Calculated properties

Mn4CoGe [Cmmm]
functional: MACE-MPA-0 (machine-learned potential)
incompressibility: 127 GPa

monoclinic gold monosulfide [P21/c, #14]
functional: DFT (LDA)
remark: doubtful: it relaxed to a cell whose proportions differ from the given one's by over 8%
incompressibility: 77 GPa

Ag5Zn3 [Amm2]
functional: PET-OMat-S (machine-learned potential)
incompressibility: 86 GPa

Al2SiO5 [Cmcm]
functional: DFT-r2SCAN
incompressibility: 237 GPa
experimental value: Al2SiO5 (sillimanite, Pnma): bulk modulus = 166.4 GPa (single crystal, Reuss average of single-crystal stiffnesses, Brillouin scattering)

cubic magnesium polonide [F-43m, #216]
functional: DFT-r2SCAN
incompressibility: 32 GPa

tetragonal Pt9Pd2Mn [P4/mmm, #123], in the unit cell of MnCo2Pt9
functional: MACE-MPA-0 (machine-learned potential)
incompressibility: 278 GPa

rhombohedral MgCaLi2I6 [R3, #146]
functional: DFT-PBEsol
incompressibility: 22 GPa

monoclinic Ir2Cr [Cm, #8]
functional: MACE-MPA-0 (machine-learned potential)
incompressibility: 296 GPa

orthorhombic Pt5Si3 [Pbam, #55]
functional: DFT-r2SCAN
incompressibility: 187 GPa

hexagonal WNiP2 [P63/mmc, #194]
functional: DFT-PBEsol
incompressibility: 217 GPa

Cr2AuN [Pmmn]
functional: PET-OMat-S (machine-learned potential)
remark: not the ground state
incompressibility: 124 GPa

tetragonal GaNiMg [I4mm, #107]
functional: DFT-PBEsol
incompressibility: 89 GPa

orthorhombic Co6TiGe5 [Cmmm, #65]
functional: SevenNet-l3i5 (machine-learned potential)
remark: doubtful: it relaxed to a cell whose proportions differ from the given one's by over 8%
incompressibility: 194 GPa

orthorhombic InZn4Y [Cmmm, #65]
functional: PET-OMat-S (machine-learned potential)
incompressibility: 70 GPa

tetragonal In2B3N5 [I-4m2, #119]
functional: MACE-MPA-0 (machine-learned potential)
remark: doubtful: the cell is unstable against strain in DFT
incompressibility: 245 GPa

cubic AlAuPdHf [F-43m, #216]
functional: MACE-MPA-0 (machine-learned potential)
incompressibility: 145 GPa

cubic InCuIrZr [F-43m, #216]
functional: DFT-PBEsol
incompressibility: 170 GPa

monoclinic PtPd6 [C2/m, #12], in the unit cell of Rh6Pt
functional: DFT-PBEsol
incompressibility: 300 GPa

orthorhombic CuUKTe3 [Cmcm, #63]
functional: DFT-PBEsol
incompressibility: 23 GPa

monoclinic GaAl4P3As2 [Cm, #8]
functional: GFN1-xTB (tight binding)
incompressibility: 67 GPa

monoclinic Mg4Te2I3Br [Cm, #8]
functional: HSE06+D3(BJ)
incompressibility: 28 GPa

tetragonal GaSnNi4Ti2 [P4/mmm, #123]
functional: DFT-PBEsol
incompressibility: 170 GPa

monoclinic BiSr4Br5 [C2/m, #12]
functional: DFT-PBEsol
incompressibility: 13 GPa

trigonal V2LiNaS4 [P-3m1, #164]
functional: rVV10
incompressibility: 78 GPa